DFT results

| Formula | Functional | Remark | Result |
|---|---|---|---|
| interstitial F in amorphous InGaZnO4 | HISS | a learned potential made the glass; not checked against measurements; a lower hop is often missed; one hop doesn't show how mobile it is | σ over sites of the minimum single-hop migration barrier, F at q = -1 0.43 eV |
| F interstitial in amorphous In-Ga-O (In:Ga = 1:1) | hybrid DFT (HSE06) | a learned potential made the glass; not checked against measurements; a lower hop is often missed; one hop doesn't show how mobile it is | σ over sites of the minimum single-hop migration barrier, F at q = -1 0.27 eV |
| substitutional H on an O site in amorphous indium aluminum oxide (In/Al = 2/1) | HISS | a learned potential made the glass; not checked against measurements; in r2SCAN it would probably ionise first at some sites | σ of the lowest single-hop E_m over sites (H transfer from metal to metal, charge +1) 0.45 eV |
| H interstitial in amorphous In-Zn-O (In:Zn = 1:3) | HSE06 (relaxed in HSE06) | a learned potential made the glass; not checked against measurements | σ over sites of the lowest single-hop barrier, proton hopping to another O, charge +1 0.18 eV |
| Cl on O's site in amorphous In-Ga-Zn oxide (In:Ga:Zn = 4:1:1) | hybrid DFT (HSE06) | a learned potential made the glass; not checked against measurements; a lower hop is often missed; one hop doesn't show how mobile it is; the sites that gave a value needn't be typical | σ over sites of the minimum single-hop migration barrier, Cl at q = +1 0.86 eV |
| V_OH defect (one H inside an O vacancy) in a-Al-Sn-Zn-O with Al:Sn:Zn = 1:2:4 | HSE06 (relaxed in HSE06) | a learned potential made the glass; not checked against measurements | SD over sites of the lowest one-hop barrier from H on a metal to a hydroxyl, charge state +1 0.36 eV; σ of the lowest single-hop E_m over sites (H transfer from metal to metal, charge +1) 0.67 eV |
| one Cl atom replacing one O atom in amorphous In-Zn oxide (In:Zn atomic ratio 1:5) | HISS | a learned potential made the glass; not checked against measurements; a lower hop is often missed; one hop doesn't show how mobile it is; the sites that gave a value needn't be typical | σ over sites of the minimum single-hop migration barrier, Cl at q = +1 0.72 eV |
| oxygen vacancy (V_O) in amorphous gallium tin oxide with Ga:Sn = 1:1 | HSE06 (relaxed in HSE06) | a learned potential made the glass; not checked against measurements | inter-site standard deviation of the lowest single-step vacancy migration energy, charge +2 0.37 eV |
| interstitial H in amorphous Sn-Zn oxide (Sn:Zn = 1:1) | hybrid DFT (HSE06) | a learned potential made the glass; not checked against measurements; in r2SCAN it would probably ionise first at some sites | σ of the lowest single-hop E_m over sites (H transfer from metal to metal, charge -1) 0.47 eV |
| interstitial Cl in amorphous In-Ga-Zn oxide (In:Ga:Zn = 5:1:6) | HSE06 (relaxed in HSE06) | a learned potential made the glass; not checked against measurements; a lower hop is often missed; one hop doesn't show how mobile it is | σ over sites of the minimum single-hop migration barrier, Cl at q = -1 0.52 eV |
| one F atom replacing one O atom in amorphous Ga-Zn oxide (Ga:Zn atomic ratio 5:1) | HISS | a learned potential made the glass; not checked against measurements; a lower hop is often missed; one hop doesn't show how mobile it is | σ over sites of the minimum single-hop migration barrier, F at q = +1 0.65 eV |
| Cl on O's site in amorphous In2O3 | DD-PBE0 | a learned potential made the glass; not checked against measurements; a lower hop is often missed; one hop doesn't show how mobile it is | σ over sites of the minimum single-hop migration barrier, Cl at q = +1 0.34 eV |
| F on O's site in amorphous In-Ga-Zn oxide (In:Ga:Zn = 5:1:3) | HSE06 (relaxed in HSE06) | a learned potential made the glass; not checked against measurements; a lower hop is often missed; one hop doesn't show how mobile it is | σ over sites of the minimum single-hop migration barrier, F at q = +1 0.55 eV |
| O_i defect in amorphous In-Ga-Zn oxide, cation ratio In:Ga:Zn = 1:3:2 | HISS | a learned potential made the glass; not checked against measurements; it may sooner change its charge at most sites; a lower hop is often missed | standard deviation over sites of the lowest single-hop barrier (charge 0, the O-O bond passes to another pair of O) 0.24 eV |
| F_i defect in amorphous In-Ga-Zn oxide, cation ratio In:Ga:Zn = 1:4:1 | HISS | a learned potential made the glass; not checked against measurements; a lower hop is often missed; one hop doesn't show how mobile it is | σ over sites of the minimum single-hop migration barrier, F at q = -1 0.50 eV |
| Cl_O in amorphous In-Ga-Zn-O (In:Ga:Zn = 1:1:4) | DFT (r2SCAN) | a learned potential made the glass; not checked against measurements; a lower hop is often missed; one hop doesn't show how mobile it is | σ over sites of the minimum single-hop migration barrier, Cl at q = +1 0.43 eV |
| V_O in a-In-Ga-Sn-O (In:Ga:Sn = 1:1:1) | DD-PBE0 | a learned potential made the glass; not checked against measurements; only 6 of 12 sites gave a value; in r2SCAN it would probably ionise first at most sites; a larger cell would probably lower r2SCAN's barrier at most sites | inter-site standard deviation of the lowest single-step vacancy migration energy, charge 0 0.43 eV |
| interstitial F in amorphous In-Ga-Zn oxide (In:Ga:Zn = 3:2:1) | hybrid DFT (HSE06) | a learned potential made the glass; not checked against measurements; a lower hop is often missed; one hop doesn't show how mobile it is | σ over sites of the minimum single-hop migration barrier, F at q = -1 0.33 eV |
| oxygen vacancy (V_O) in amorphous indium niobium oxide with In:Nb = 5:1 | DD-PBE0 | a learned potential made the glass; not checked against measurements | inter-site standard deviation of the lowest single-step vacancy migration energy, charge +2 0.28 eV |
| F_i defect in amorphous In-Ga-Zn oxide, cation ratio In:Ga:Zn = 3:1:1 | HISS | a learned potential made the glass; not checked against measurements; a lower hop is often missed; one hop doesn't show how mobile it is | σ over sites of the minimum single-hop migration barrier, F at q = -1 0.33 eV |
| one Cl atom replacing one O atom in amorphous In-Ga oxide (In:Ga atomic ratio 1:5) | DFT (r2SCAN) | a learned potential made the glass; not checked against measurements; a lower hop is often missed; one hop doesn't show how mobile it is; the sites that gave a value needn't be typical | σ over sites of the minimum single-hop migration barrier, Cl at q = +1 0.63 eV |
| oxygen vacancy (V_O) in amorphous indium lanthanum oxide with In:La = 5:1 | DD-PBE0 | a learned potential made the glass; not checked against measurements | inter-site standard deviation of the lowest single-step vacancy migration energy, charge +2 0.24 eV |
| an O vacancy in amorphous SnO2 | HISS | a learned potential made the glass; not checked against measurements | inter-site standard deviation of the lowest single-step vacancy migration energy, charge +2 0.49 eV |
| an O vacancy holding one H in amorphous In-Al-Zn oxide (In:Al:Zn = 3:1:2) | HSE06 (relaxed in HSE06) | a learned potential made the glass; not checked against measurements; in r2SCAN it would probably ionise first at some sites | σ of the lowest single-hop E_m over sites (H transfer from metal to metal, charge +1) 0.58 eV; SD over sites of the lowest one-hop barrier from H on a metal to a hydroxyl, charge state +1 0.40 eV |